First-principles data

compound & case & theory & remark & log10 of the uptake rate on TiN(100) over that on Si3N4 (250 °C) & log10 of the uptake rate on TiN(100) over that on Si3N4 (350 °C) \\
\hline
TiN(100) (bare) vs. a-Si3N4 (NH2: 4.3 nm⁻², NH: 4.3 nm⁻²) & initial uptake of (2,4-dimethylpentadienyl)(ethylcyclopentadienyl)ruthenium after the inhibitor butanethiol (100 Pa; a full layer wherever it stays), precursor at 10 Pa & transition-state theory on r2SCAN+rVV10 (no better than guessing on published processes) & this method missed its lab check on sticking probabilities; first steps on ideal surfaces, not a film's selectivity; one patch of a glass that a learned potential made; the slab has a lower form; this approach missed its lab check on selectivity; uptake on Si3N4 may be too low; uptake on TiN(100) is rough & -61.2 & -52.4 \\